Simulation summary

Nb3Te4S2 (C2/m) / r2SCAN+rVV10 / bulk modulus: 36 GPa
PdCuS2 (Pmna) / DFT (r2SCAN) / net magnetic moment μ: 0.0 μB/atom
Nb2Sn3ZnO9 (Cm), gap: HSE06, wavelength: 589, thickness: 500 / an independent-particle absorption spectrum (r2SCAN, shifted to HSE06's gap) / calculated absorption onset relative to the band gap: 0.69 eV / refractive index at a wavelength of 589 nm: 2.43 / 589 nm birefringence: 0.069
Fe4SrBaO8 (P-31m) / r2SCAN+U / highest magnetic moment on any atom: 3.65 Bohr magnetons / net magnetization: 0.00 T / energy by which FM order is favored over the best competing order: -322 meV per magnetic atom
AlNi5Sc12 (Immm) / DFT (r2SCAN) / calculated bandgap: 0.0 eV
Mn4O7 (P-1) / HSE06, on the structure from r2SCAN, of the electrons alone, at long wavelengths / RI: 2.544 / double refraction: 0.365
Ag3NSeO3 (R3c) / ensemble Monte Carlo (on r2SCAN's valleys corrected by HSE06) / 600 K electron velocity roll-off from the peak field Ep to 2E_p: 24 % / peak electron drift velocity at 600 K: 0.991 10⁷ cm/s / applied field at 600 K needed to bring electrons to 90% of their highest drift velocity: 260 kV/cm / electron mobility parallel to the electric field at 600 K (Monte Carlo): 40 cm²/(V s) / electric field at peak electron drift velocity at 600 K: 360 kV/cm / mean electron energy ⟨E⟩ (F = 100 kV/cm, T = 600 K): 0.096 eV
MgCdTeS (R3m) / DD-RSH-CAM with spin-orbit coupling / calculated energy by which the lowest direct gap exceeds the band gap with the DD-RSH-CAM functional: 0.00 eV
CaAl2O4 (monocalcium aluminate) (P6_3) / Boltzmann equation in r2SCAN / wave-like tunneling fraction of the lattice thermal conductivity at 300 K from the Boltzmann transport equation with r2SCAN: 33.06 % / average relative linewidth ⟨Γ/ω⟩ at 300 K from the r2SCAN phonon Boltzmann equation: 2.31 % / κl,avg at T = 300 K (r²SCAN): 2.48 W m-1 K-1
InNaS2 (I-42d) / phonons at Γ and the response to a field (r2SCAN+rVV10) / static dielectric constant used in AMSET: 7.6 / effective phonon energy for polar optical scattering: 35 meV
Y3InN (Pm-3m) / DFT (r2SCAN) / ΔHf: -1.2 eV/atom
Ag3AsS4 (silver thioarsenate) (Pmn2_1) / an optimally tuned hybrid (PBE-based, with a spin-orbit correction) / calculated band gap indirectness (E_dir − Eg) from the optimally tuned hybrid: 0.00 eV
NaAsS2 (P21/c), (010) surface / r2SCAN+rVV10 / surface energy: 0.2 J/m²
CaGeTe2 (P4/mmm) / hybrid DFT (HSE06) / calculated minimum direct energy gap: 1.07 eV / calculated band gap with SOC: 0.94 eV / crystal density: 5.15 g/cm3 / energy relative to competing phases: 80 meV atom⁻¹
B2 CdSc (Pm-3m) / DFT (r2SCAN) / crystal density: 5.99 g/cm3 / energy relative to competing phases: -66 meV atom⁻¹ / atomization energy per atom: 2.87 eV/atom / DOS(EF): 0.80 per eV per atom
Sc2SiO5 (scandium oxyorthosilicate) (C2/c) / DFT (r2SCAN) / calculated minimum direct energy gap: 5.19 eV